* clean Mo(110) surface, C atom (bonded to O and Cr, and to 3 Mo of the surface; one of 3 alike) of intact adsorbed Cr(CO)6, areal coverage of 0.89 per square nanometer: RPBE ΔSCF on r²SCAN+rVV10 geometries (remark: its lab check passed, but had no case like this) C 1s core-level binding energy relative to E_F (calibrated against one experimental peak) 284.64 eV
* otherwise H-covered Ge(001)-2×1, reaction SiH2Cl* + H* → SiH2* + HCl(g) (elimination from an adsorbed fragment; the group's Cl leaves with the other site's H) at the two atoms of one dimer (Ge-SiH2Cl and Ge-H), 2.56 nm² cell: rev-vdW-DF2//r²SCAN+rVV10 (remark: not checked against measurements; a lower path may exist) ΔE‡ (from the start of the path) 2.34 eV
* corundum-type gallium(III) oxide, substitutional boron on the gallium site (B_Ga), charge state +4, B relaxed off-center: HSE06 closest B···O contact distance among O atoms adjacent to B or to its site before relaxation 1.40 Å, interatomic distance from B to its 2nd nearest O among the neighbours of B and of its original site 1.45 Å, B–O distance for the 3rd nearest O atom among the neighbors of B and of its initial site 1.46 Å, B–O distance (4th nearest O among the neighbors of B and of its original site) 1.65 Å, closest B···Ga contact distance among Ga atoms adjacent to B or to its site before relaxation 2.43 Å, B–O distance (5th to 6th nearest O among the neighbors of B and of its initial site) 2.45 Å
* reaction Ru(CH2CHCHCH2)(PhEt)* → Ru(CH2CHCCH2)(PhEt)* + H* on Ru(10-15) precovered with 1.2 PhEt per nm², 1.69 nm² cell, PhEt: ethylbenzene: RPBE//rev-vdW-DF2 (remark: it binds differently on the clean surface) ΔE_TS relative to the clean surface (gas-phase reference for both) 0.01 eV
* gallium arsenide (GaAs), vacancy-beryllium pair (V_As–Be_Ga), μ_tot(q = 0) = 0 μB, μ_tot(q = -1) = 1 μB, q = 0 in a metastable atomic configuration: DD-r²SCAN (remark: one charge is never the lowest (negative U); such values missed their lab check) lattice relaxation energy in charge state 0, starting from the relaxed structure of charge state -1 0.38 eV, mean number of phonons emitted (Huang–Rhys factor) on relaxing in charge state 0 from the charge -1 geometry 32, effective phonon energy at charge 0, 0/-1 configuration coordinate 12 meV, lattice relaxation energy in charge state -1, starting from the relaxed structure of charge state 0 0.50 eV, mean number of phonons emitted (Huang–Rhys factor) on relaxing in charge state -1 from the charge 0 geometry 39, effective phonon energy at charge -1, 0/-1 configuration coordinate 13 meV
* α-Al2O3 in R-3c, Ga on Al's site next to La on Al's site, charge +1, spin 1/2, about C1 symmetry, nucleus: Al with 6 O at 1.83 to 1.95 Å, 1.92 Å from the atom with the most spin: DD-PBE0 on HSE06 geometries ²⁷Al quadrupolar coupling constant 3.42 MHz, Voronoi atomic spin population ρ 0.001 electrons
* Pb adatom on free-standing h-BN monolayer containing a four-atom nanopore (one N and its three nearest neighbours) with one H attached to each of its 6 rim atoms: HSE06+rVV10 on r²SCAN+rVV10 geometries (remark: the same calculation in r2SCAN+rVV10 missed its lab check) binding energy at the most stable site, relative to the free atom (positive = bound) 0.62 eV, E_TS − E_free atom for penetration through the sheet 1.31 eV, ΔE_min (ref. adatom on pristine sheet) -0.12 eV, transition-state energy for passing through the sheet, relative to an adatom on the pristine sheet 1.82 eV
* H₃PO₄-mediated Ga–N bond scission in the GaN model cluster GaF₂(H₂O)-NHGa(OH)₂(H₂O) in water, with 3 extra explicit water molecules and 1 M etchant, route where the new group first attaches to the metal: r²SCAN-D4/SMD//B3LYP-D4 (remark: this method missed its lab check; includes the metal's uptake of water; the metal may hold too few waters; forms with a further bridge, which can be much lower, were left out) Gibbs energy change ΔG for forming the prereaction complex from the separated reactants at 25 °C -45.3 kJ/mol, G_rel of the 1st TS (forming Ga–O bond, 25 °C, zero at separated reactants) -23.1 kJ/mol, free energy at 25 °C of the intermediate with the bond unbroken and a new non-aqua ligand on the metal centre, relative to the isolated reactants -58.9 kJ/mol, Gibbs free energy of TS2 (Ga–N bond cleavage with 2 H transfers) relative to the separated reactants at 25 °C 6.8 kJ/mol, Gibbs free energy change from the separated reactants to the product complex at 25 °C -86.7 kJ/mol
* amorphous In-Ga-Zn oxide (In:Ga:Zn = 3:2:1), In atom (bonded to 6 O; 3.66 Å from the defect) at an O vacancy (charge 0; the missing O was bonded to 1 In, 2 Ga and 1 Zn; nearest metals Ga at 1.8 Å, In at 1.8 Å, Zn at 2.5 Å, Ga at 2.5 Å and Ga at 3.5 Å): r2SCAN (remark: not checked against measurements; a learned potential made the glass; with the core hole its sign may differ) In 1s BE shift (initial state only) vs. mean In BE of the defect-free film 0.64 eV, In 1s binding energy shift without final-state effects, relative to the same atom in the absence of the defect 0.13 eV
* Al₀.₇₅Sc₀.₂₅N with dual cation substitution by Zn (4.17%) and Zr (4.17%) in the layered-hexagonal (h-BN-type) phase, layers held planar, cell and ions relaxed to zero stress, single Al₃₂Sc₁₂Zr₂Zn₂N₄₈ SQS cell: HSE06 on r²SCAN+rVV10 geometries (remark: not checked against measurements) VBM relative to wurtzite, aligned at the anions 0.87 eV, conduction-band offset relative to the wurtzite phase, aligned at the anions -0.14 eV
* titanium nitride (TiN) in Fm3̄m, brittle cleavage on a (100) plane containing an interstitial hydrogen layer, 2.79 H/nm² (1 per 4 in-plane primitive cells), charge-neutral cell, cleaved between planes 2.12 Å apart, Ti and N in the outermost layer of both faces: r²SCAN+rVV10 on r²SCAN geometries (remark: not checked against measurements) change in work of separation per H solute atom vs. the undoped crystal, without surface relaxation -1.00 eV, maximum traction under rigid separation (estimated at the r2SCAN peak-traction opening) 29.4 GPa, estimated change in peak cohesive stress (σ_max − σ_max,pure)/σ_max,pure at the r2SCAN peak-traction opening -13.5 %
* hydroxylated monoclinic HfO2(001), with 7.6 bridging OH per nm², Ta atom (in C12H29N3Ta; bonded to 3 N, and to 3 O of the surface) of the adsorbed product of the step O-H* + Ta(NtBu)(NEt2)3 → O-Ta(NtBu)(NEt2)2* + HNEt2, coverage 0.95 per nm²: HSE06 ΔSCF on r²SCAN+rVV10 geometries (remark: not checked against measurements; the product may have lower forms; less sure for a transition metal in a compound) core-level Ta 4f7/2 binding-energy shift (relative to Ta bonded to 4 N in gaseous Ta(NtBu)(NEt2)3) 0.48 eV
* baddeleyite (zirconium dioxide), substitutional platinum on the zirconium site (Pt_Zr), charge +1, spin 1/2, about C1 symmetry, nucleus: O with 1 Pt at 1.93 Å and 2 Zr at 2.34 to 2.38 Å, with the most spin: HSE06 ¹⁷O A-tensor eigenvalue of smallest magnitude 45.5 MHz, intermediate-magnitude principal value of the ¹⁷O hyperfine tensor 49.8 MHz, oxygen-17 hyperfine interaction tensor eigenvalue farthest from zero -244 MHz, core spin-polarisation contribution to A_iso(¹⁷O) 84.7 MHz
* Ru_i in amorphous Y₂O₃, q = 0 e, averaged over the simulation cells: HSE06 on r²SCAN geometries (remark: not checked against measurements; a learned potential made the glass; an electronic state is unsure; a lower path may be missing) ΔE‡ for 10 Å migration from the lowest-energy site 2.85 eV
* bare rutile TiO2(110), ordered monolayer of the thiol C11H24OS (R-SH → RS* + H*, R = 11-hydroxyundecyl, H* on a surface anion), 3.49 molecules per nm², 2 per cell: r²SCAN+rVV10 on rev-vdW-DF2 geometries (remark: not checked against measurements; sensitive to the slab's thickness; protons moved, so the layer isn't quite the equation's product) monolayer formation energy per molecule from the uncoated substrate and the vapor (negative values favorable) -1.95 eV
* tungsten (W) in Im3̄m, Zr randomly substituted for W, defect-to-lattice-site ratio 6.0:100: PBEsol rms displacement u_rms of atoms from their lattice sites 0.03 Å, maximum principal strain across cells, referenced to the volume-matched perfect crystal, with an uncertainty of up to 2 percentage points 0.1 %